According to PET-OMat-S (machine-learned potential), Ba2AuCuAs2 [P-6m2] has an elastic constant C44 of 25.78 GPa, a Poisson's ratio (Hill average) of 0.267, a longitudinal speed of sound in a polycrystal of 3.591 km/s, a transverse speed of sound in a polycrystal of 2.025 km/s and an elastic Debye temperature of 223.1 K.
According to r2SCAN+rVV10, CSe$_2$ [Pa$\bar{3}$, #205] has an elastic constant C44 of 4.49 GPa and a Poisson's ratio (Hill average) of 0.298.
According to PET-OMat-S (machine-learned potential), Ga$_6$AlN$_3$P$_4$ [R3m, #160] has an elastic constant C44 of 50.59 GPa, a Poisson's ratio (Hill average) of 0.251, a Vickers hardness (empirical estimate) of 8.374 GPa, a longitudinal speed of sound in a polycrystal of 6.207 km/s, a transverse speed of sound in a polycrystal of 3.578 km/s and an elastic Debye temperature of 462.4 K.
At the PET-OMat-S (machine-learned potential) level, PtCo$_3$Ag$_3$Cu intermetallic [P$\bar{4}$m2, #115] shows an elastic constant C44 of 49.07 GPa and a Poisson's ratio (Hill average) of 0.410.
At the MACE-MPA-0+D3(BJ) (machine-learned potential) level, Li$_2$MgCdSb$_2$ (lithium magnesium cadmium antimonide) [P$\bar{4}$m2, #115] (using the Li$_2$MgCdBi$_2$ cell parameters) shows an elastic constant C44 of 13.22 GPa, a Poisson's ratio (Hill average) of 0.322, a longitudinal speed of sound in a polycrystal of 3.231 km/s, a transverse speed of sound in a polycrystal of 1.657 km/s and an elastic Debye temperature of 188.3 K.
According to MACE-MPA-0 (machine-learned potential), Co$_2$IrAl$_4$ intermetallic [R$\bar{3}$m, #166] has an elastic constant C44 of 88.63 GPa, a Poisson's ratio (Hill average) of 0.252, a longitudinal speed of sound in a polycrystal of 6.317 km/s, a transverse speed of sound in a polycrystal of 3.640 km/s and an elastic Debye temperature of 505.1 K.
According to SevenNet-0 (machine-learned potential), BaLu2PdO5 [P4/mbm] has an elastic constant C44 of 64.21 GPa, a Poisson's ratio (Hill average) of 0.315, a longitudinal speed of sound in a polycrystal of 5.059 km/s, a transverse speed of sound in a polycrystal of 2.631 km/s and an elastic Debye temperature of 367.3 K.
According to PET-OMat-S (machine-learned potential), Sc$_4$AgNi$_2$Cd intermetallic [R$\bar{3}$m, #166] (using the Sc$_4$AgNi$_2$Zn cell parameters) has an elastic constant C44 of 21.71 GPa, a Poisson's ratio (Hill average) of 0.388, a longitudinal speed of sound in a polycrystal of 4.755 km/s, a transverse speed of sound in a polycrystal of 2.032 km/s and an elastic Debye temperature of 262.6 K.
According to MACE-MPA-0 (machine-learned potential), MoWB (molybdenum tungsten boride) [P4/mbm, #127] has an elastic constant C44 of 158.7 GPa, a Poisson's ratio (Hill average) of 0.296, a longitudinal speed of sound in a polycrystal of 6.348 km/s, a transverse speed of sound in a polycrystal of 3.415 km/s and an elastic Debye temperature of 493.0 K.
At the PET-OMat-S (machine-learned potential) level, Mn$_5$Pd intermetallic [P$\bar{3}$m1, #164] shows an elastic constant C44 of 70.46 GPa, a Poisson's ratio (Hill average) of 0.234, a longitudinal speed of sound in a polycrystal of 5.119 km/s, a transverse speed of sound in a polycrystal of 3.015 km/s and an elastic Debye temperature of 435.2 K.
At the PET-OMat-S (machine-learned potential) level, In4Al3NAs6 [R3m] shows an elastic constant C44 of 27.41 GPa, a Poisson's ratio (Hill average) of 0.282, a Vickers hardness (empirical estimate) of 4.614 GPa, a longitudinal speed of sound in a polycrystal of 4.587 km/s, a transverse speed of sound in a polycrystal of 2.528 km/s and an elastic Debye temperature of 287.2 K.
At the PET-OMat-S (machine-learned potential) level, CoAg$_2$CuSn$_4$ intermetallic [P3m1, #156] shows an elastic constant C44 of 33.85 GPa, a Poisson's ratio (Hill average) of 0.383, a longitudinal speed of sound in a polycrystal of 3.410 km/s, a transverse speed of sound in a polycrystal of 1.483 km/s and an elastic Debye temperature of 180.9 K.
According to PET-OMAD-S (machine-learned potential), Sn7C2Si5 [R3m] has an elastic constant C44 of 19.64 GPa, a Poisson's ratio (Hill average) of 0.337, a Vickers hardness (empirical estimate) of 3.686 GPa, a longitudinal speed of sound in a polycrystal of 4.430 km/s, a transverse speed of sound in a polycrystal of 2.199 km/s and an elastic Debye temperature of 256.9 K.
According to PET-MAD-S 1.6 (machine-learned potential), RaBi$_2$O$_6$ (radium bismuth oxide) [P$\bar{3}$1m, #162] has an elastic constant C44 of 38.56 GPa, a Poisson's ratio (Hill average) of 0.268, a longitudinal speed of sound in a polycrystal of 3.939 km/s, a transverse speed of sound in a polycrystal of 2.219 km/s and an elastic Debye temperature of 281.6 K.
At the MACE-MPA-0 (machine-learned potential) level, PbWF6 [I4/m] (remark: doubtful) shows an elastic constant C44 of 6.92 GPa, a Poisson's ratio (Hill average) of 0.335, a longitudinal speed of sound in a polycrystal of 3.840 km/s, a transverse speed of sound in a polycrystal of 1.911 km/s and an elastic Debye temperature of 225.0 K.
At the MACE-MPA-0 (machine-learned potential) level, Ti$_4$Ag$_3$AuGa$_8$ intermetallic [I4/mmm, #139] shows an elastic constant C44 of 59.39 GPa, a Poisson's ratio (Hill average) of 0.295, a longitudinal speed of sound in a polycrystal of 4.630 km/s, a transverse speed of sound in a polycrystal of 2.498 km/s and an elastic Debye temperature of 328.4 K.
At the PET-OMAD-S (machine-learned potential) level, In$_5$BAs$_4$Sb$_2$ [P3m1, #156] shows an elastic constant C44 of 19.07 GPa, a Poisson's ratio (Hill average) of 0.352, a Vickers hardness (empirical estimate) of 2.582 GPa, a longitudinal speed of sound in a polycrystal of 3.650 km/s, a transverse speed of sound in a polycrystal of 1.746 km/s and an elastic Debye temperature of 192.9 K.
According to MACE-MPA-0 (machine-learned potential), Rb$_2$KCu$_3$Sb$_2$ (rubidium potassium copper antimonide) [R$\bar{3}$m, #166] has an elastic constant C44 of 7.09 GPa, a Poisson's ratio (Hill average) of 0.368, a longitudinal speed of sound in a polycrystal of 2.588 km/s, a transverse speed of sound in a polycrystal of 1.183 km/s and an elastic Debye temperature of 126.1 K.
According to PET-OMat-S (machine-learned potential), PdCu$_5$P (palladium copper phosphide) [P4/mmm, #123] has an elastic constant C44 of 46.07 GPa, a Poisson's ratio (Hill average) of 0.375, a longitudinal speed of sound in a polycrystal of 4.702 km/s, a transverse speed of sound in a polycrystal of 2.103 km/s and an elastic Debye temperature of 298.7 K.
At the SevenNet-0 (machine-learned potential) level, Mg4Rh2CoAu [R-3m] shows an elastic constant C44 of 20.29 GPa, a Poisson's ratio (Hill average) of 0.378, a longitudinal speed of sound in a polycrystal of 4.112 km/s, a transverse speed of sound in a polycrystal of 1.821 km/s and an elastic Debye temperature of 245.7 K.
According to r2SCAN+rVV10, HfReSe$_3$Te [P3m1, #156] (remark: doubtful) has an elastic constant C44 of 13.23 GPa and a Poisson's ratio (Hill average) of 0.178.
At the MACE-MPA-0 (machine-learned potential) level, Sr$_4$ZnCdSi$_4$O$_2$S$_{12}$ [P$\bar{4}$, #81] shows an elastic constant C44 of 13.42 GPa, a Poisson's ratio (Hill average) of 0.307, a longitudinal speed of sound in a polycrystal of 4.594 km/s, a transverse speed of sound in a polycrystal of 2.423 km/s and an elastic Debye temperature of 281.7 K.
According to MACE-MPA-0 (machine-learned potential), CrNiPd$_6$ intermetallic [P4/mmm, #123] (remark: not the ground state) has an elastic constant C44 of 95.22 GPa, a Poisson's ratio (Hill average) of 0.317, a longitudinal speed of sound in a polycrystal of 4.784 km/s, a transverse speed of sound in a polycrystal of 2.476 km/s and an elastic Debye temperature of 336.7 K.
At the PET-MAD-S 1.6 (machine-learned potential) level, Hf$_5$Ga$_2$N$_3$ (hafnium gallium nitride) [R$\bar{3}$m, #166] shows an elastic constant C44 of 129.9 GPa, a Poisson's ratio (Hill average) of 0.227, a longitudinal speed of sound in a polycrystal of 5.110 km/s, a transverse speed of sound in a polycrystal of 3.035 km/s and an elastic Debye temperature of 408.8 K.
At the MACE-MPA-0 (machine-learned potential) level, Sr4Rh2Au2CN [I4/mmm] shows an elastic constant C44 of 13.34 GPa, a Poisson's ratio (Hill average) of 0.300, a longitudinal speed of sound in a polycrystal of 3.505 km/s, a transverse speed of sound in a polycrystal of 1.874 km/s and an elastic Debye temperature of 218.8 K.
At the SevenNet-l3i5 (machine-learned potential) level, PdRu [P-3m1] shows an elastic constant C44 of 46.80 GPa, a Poisson's ratio (Hill average) of 0.376, a longitudinal speed of sound in a polycrystal of 5.059 km/s, a transverse speed of sound in a polycrystal of 2.259 km/s and an elastic Debye temperature of 309.0 K.
At the MACE-MPA-0 (machine-learned potential) level, YIr$_2$GeP [I4mm, #107] shows an elastic constant C44 of 46.52 GPa, a Poisson's ratio (Hill average) of 0.325, a longitudinal speed of sound in a polycrystal of 4.694 km/s, a transverse speed of sound in a polycrystal of 2.390 km/s and an elastic Debye temperature of 311.9 K.
At the MACE-MPA-0 (machine-learned potential) level, CaMgAuSi$_2$ (calcium magnesium gold silicide) [I$\bar{4}$m2, #119] shows an elastic constant C44 of 38.27 GPa, a Poisson's ratio (Hill average) of 0.277, a longitudinal speed of sound in a polycrystal of 4.845 km/s, a transverse speed of sound in a polycrystal of 2.691 km/s and an elastic Debye temperature of 332.0 K.
At the SevenNet-l3i5 (machine-learned potential) level, ZrIr$_2$Si$_2$ (zirconium iridium silicide) [I4/mmm, #139] shows an elastic constant C44 of 56.41 GPa, a Poisson's ratio (Hill average) of 0.359, a longitudinal speed of sound in a polycrystal of 5.284 km/s, a transverse speed of sound in a polycrystal of 2.477 km/s and an elastic Debye temperature of 331.5 K.
According to DFT-LDA, RbSnBi intermetallic [P6$_3$mc, #186] has an elastic constant C44 of 13.63 GPa, a Poisson's ratio (Hill average) of 0.272, a longitudinal speed of sound in a polycrystal of 2.589 km/s, a transverse speed of sound in a polycrystal of 1.449 km/s and an elastic Debye temperature of 142.4 K.
At the r2SCAN meta-GGA level, V4CuTe8 [F-43m] shows an elastic constant C44 of 22.83 GPa, a largest spin moment on one atom of 1.879 μB, a Poisson's ratio (Hill average) of 0.302, a longitudinal speed of sound in a polycrystal of 3.567 km/s, a transverse speed of sound in a polycrystal of 1.901 km/s and an elastic Debye temperature of 214.9 K.
At the PET-OMat-S (machine-learned potential) level, BaAgAl$_2$ intermetallic [R$\bar{3}$m, #166] shows an elastic constant C44 of 17.24 GPa, a Poisson's ratio (Hill average) of 0.270, a longitudinal speed of sound in a polycrystal of 3.873 km/s, a transverse speed of sound in a polycrystal of 2.174 km/s and an elastic Debye temperature of 239.2 K.